When Ca5Ni3 (space group I4/mcm) is calculated with r2SCAN, the average volume per atom is 25 Å^3/atom. When the (-121) surface of Ag2I3Cl (space group P-1) is calculated with r2SCAN+rVV10, the specific surface energy is 0.2 J m-2.